formula	system	method	shortest Ga–O(water) distance [Å]	longest Ga–O(H2O) bond [Å]
aqueous [Ga(H2O)6]³⁺	octahedral, singlet	B3LYP-D4/C-PCM with no outer waters	1.991	1.997